Relaxed structures from a DFT study of one Li atom on free-standing pristine monolayer 1H-MoS2, at 6% biaxial tension

They can include metastable forms and reference structures, such as a clean host or a free molecule. Learned potentials proposed many of the starting structures, and made any amorphous part.

A slab (LiMo27S54, net moment 1 μB), relaxed in r2SCAN+rVV10:
82
Lattice="15.1323 8.7367 0 -15.1323 8.7367 0 0 0 17" pbc="T T F"
S 1.692 0.977 6.311
S -6.735 3.887 6.287
S -3.376 3.885 6.292
S -0.002 3.884 6.292
S 3.374 3.884 6.293
S 6.732 3.888 6.288
S -11.769 6.794 6.292
S -8.41 6.8 6.286
S -5.05 6.797 6.284
S -1.686 6.791 6.285
S 1.683 6.79 6.286
S 5.047 6.797 6.285
S 8.408 6.799 6.287
S 11.767 6.794 6.291
S -10.082 9.718 6.292
S -6.723 9.71 6.285
S -3.363 9.704 6.284
S -0.002 9.698 6.286
S 3.36 9.702 6.284
S 6.722 9.71 6.285
S 10.08 9.717 6.293
S 13.438 9.712 6.31
S -5.041 12.62 6.287
S -1.678 12.609 6.292
S 1.677 12.608 6.292
S 5.038 12.619 6.285
S -0.002 15.519 6.309
Mo -3.388 1.956 7.8
Mo -0.002 1.955 7.793
Mo 3.387 1.956 7.801
Mo -8.414 4.856 7.784
Mo -5.056 4.86 7.787
Mo -1.69 4.857 7.787
Mo 1.687 4.854 7.787
Mo 5.053 4.861 7.788
Mo 8.411 4.857 7.785
Mo -13.441 7.758 7.792
Mo -10.084 7.772 7.787
Mo -6.726 7.769 7.783
Mo -3.367 7.764 7.782
Mo -0.002 7.759 7.784
Mo 3.365 7.763 7.783
Mo 6.725 7.771 7.784
Mo 10.083 7.77 7.788
Mo 13.437 7.757 7.794
Mo -8.398 10.683 7.788
Mo -5.041 10.677 7.784
Mo -1.683 10.666 7.787
Mo 1.68 10.666 7.786
Mo 5.04 10.677 7.783
Mo 8.395 10.683 7.788
Mo -3.363 13.585 7.787
Mo 0 13.563 7.8
Mo 3.361 13.582 7.787
S 1.697 0.98 9.293
S -6.738 3.889 9.284
S -3.379 3.899 9.287
S -0.002 3.895 9.284
S 3.376 3.897 9.288
S 6.735 3.889 9.286
S -11.76 6.788 9.284
S -8.406 6.799 9.282
S -5.05 6.801 9.283
S -1.686 6.795 9.282
S 1.684 6.794 9.281
S 5.047 6.801 9.283
S 8.405 6.799 9.283
S 11.758 6.789 9.286
S -10.069 9.712 9.289
S -6.719 9.709 9.283
S -3.365 9.701 9.283
S -0.002 9.695 9.284
S 3.363 9.699 9.282
S 6.718 9.71 9.283
S 10.066 9.713 9.288
S 13.433 9.715 9.293
S -5.043 12.617 9.283
S -1.688 12.599 9.287
S 1.687 12.598 9.286
S 5.04 12.616 9.282
S -0.002 15.513 9.294
Li 0.003 0.002 10.716

A slab (LiMo27S54, net moment 1 μB), relaxed in r2SCAN+rVV10:
82
Lattice="15.1323 8.7367 0 -15.1323 8.7367 0 0 0 17" pbc="T T F"
S -6.714 3.876 6.283
S -3.356 3.879 6.287
S 0.019 3.882 6.295
S 3.396 3.877 6.287
S -8.393 6.788 6.283
S -5.034 6.787 6.284
S -1.67 6.783 6.284
S 1.709 6.783 6.285
S 5.072 6.787 6.284
S 8.433 6.786 6.283
S -13.421 9.69 6.296
S -10.065 9.703 6.284
S -6.706 9.698 6.281
S -3.345 9.694 6.281
S 0.019 9.688 6.282
S 3.384 9.694 6.281
S 6.745 9.698 6.281
S 10.103 9.702 6.285
S 13.461 9.689 6.295
S -8.38 12.614 6.284
S -5.023 12.607 6.281
S -1.661 12.599 6.284
S 1.7 12.599 6.284
S 5.061 12.607 6.281
S -3.339 15.513 6.284
S 0.018 15.505 6.287
S 3.378 15.513 6.285
Mo -3.36 1.944 7.787
Mo 0.019 1.93 7.771
Mo -5.037 4.848 7.786
Mo 1.721 4.849 7.787
Mo 5.075 4.849 7.786
Mo -1.682 4.851 7.788
Mo -10.072 7.757 7.781
Mo -6.711 7.758 7.781
Mo -3.35 7.757 7.782
Mo 0.018 7.75 7.781
Mo 3.389 7.758 7.782
Mo 6.751 7.759 7.781
Mo 10.112 7.755 7.781
Mo -11.732 10.679 7.788
Mo -8.381 10.671 7.782
Mo -5.025 10.666 7.78
Mo -1.663 10.66 7.781
Mo 1.702 10.659 7.781
Mo 5.063 10.666 7.78
Mo 8.419 10.671 7.781
Mo -6.7 13.581 7.781
Mo -3.343 13.571 7.782
Mo 0.02 13.564 7.786
Mo 3.382 13.57 7.782
Mo 6.738 13.581 7.781
Mo -1.66 16.469 7.788
Mo 1.696 16.47 7.787
S -3.361 3.882 9.284
S 0.018 3.887 9.277
S 3.4 3.881 9.284
S -8.393 6.787 9.278
S -5.035 6.791 9.28
S -1.671 6.79 9.279
S 1.71 6.79 9.278
S 5.073 6.792 9.281
S 8.433 6.786 9.279
S -13.418 9.688 9.277
S -10.058 9.7 9.28
S -6.704 9.698 9.28
S -3.346 9.696 9.279
S 0.019 9.689 9.278
S 3.385 9.695 9.279
S 6.744 9.699 9.279
S 10.097 9.7 9.278
S 13.457 9.687 9.277
S -8.376 12.613 9.281
S -5.023 12.605 9.28
S -1.663 12.595 9.281
S 1.703 12.595 9.281
S 5.061 12.605 9.279
S 8.414 12.612 9.28
S -3.345 15.508 9.28
S 0.019 15.5 9.284
S 3.384 15.508 9.278
Li 0.019 1.93 10.719

A slab (LiMo27S54, net moment 1 μB), relaxed in r2SCAN+rVV10:
82
Lattice="15.1323 8.7367 0 -15.1323 8.7367 0 0 0 17" pbc="T T F"
Li -0.002 17.469 6.289
S -1.699 0.981 7.706
S 1.696 0.981 7.706
S -6.738 3.89 7.712
S -3.379 3.898 7.711
S -0.001 3.893 7.712
S 3.377 3.898 7.71
S 6.735 3.89 7.712
S -11.762 6.791 7.714
S -8.408 6.799 7.713
S -5.051 6.8 7.713
S -1.685 6.793 7.714
S 1.683 6.793 7.714
S 5.048 6.8 7.713
S 8.406 6.799 7.713
S 11.759 6.791 7.714
S -10.069 9.712 7.71
S -6.72 9.71 7.713
S -3.366 9.7 7.713
S -0.001 9.694 7.711
S 3.364 9.7 7.713
S 6.717 9.71 7.713
S 10.066 9.712 7.71
S -5.041 12.617 7.714
S -1.687 12.599 7.709
S 1.685 12.599 7.709
S 5.039 12.617 7.714
S -0.001 15.512 7.707
Mo -3.388 1.955 9.199
Mo -0.001 1.956 9.206
Mo 3.386 1.955 9.198
Mo -8.414 4.858 9.212
Mo -5.055 4.861 9.209
Mo -1.688 4.855 9.21
Mo 1.685 4.855 9.21
Mo 5.053 4.861 9.209
Mo 8.412 4.858 9.212
Mo -13.441 7.761 9.207
Mo -10.084 7.77 9.21
Mo -6.728 7.769 9.212
Mo -3.367 7.763 9.212
Mo -0.001 7.76 9.211
Mo 3.364 7.763 9.212
Mo 6.725 7.769 9.212
Mo 10.082 7.77 9.21
Mo 13.438 7.76 9.207
Mo -8.397 10.684 9.209
Mo -5.042 10.677 9.212
Mo -1.683 10.666 9.209
Mo 1.681 10.666 9.209
Mo 5.04 10.677 9.212
Mo 8.395 10.684 9.209
Mo -3.36 13.584 9.21
Mo -0.001 13.561 9.198
Mo 3.358 13.584 9.21
S -1.693 0.978 10.69
S 1.691 0.978 10.69
S -6.735 3.889 10.709
S -3.377 3.886 10.705
S -0.001 3.884 10.708
S 3.375 3.886 10.705
S 6.733 3.889 10.709
S -11.769 6.795 10.707
S -8.41 6.8 10.711
S -5.05 6.797 10.711
S -1.685 6.791 10.71
S 1.682 6.791 10.71
S 5.048 6.797 10.711
S 8.408 6.8 10.711
S 11.767 6.795 10.707
S -10.081 9.717 10.705
S -6.723 9.711 10.711
S -3.364 9.702 10.711
S -0.001 9.697 10.709
S 3.361 9.702 10.711
S 6.72 9.711 10.711
S 10.078 9.717 10.705
S -5.04 12.619 10.71
S -1.677 12.607 10.706
S 1.675 12.607 10.706
S 5.037 12.619 10.71
S -0.001 15.518 10.69
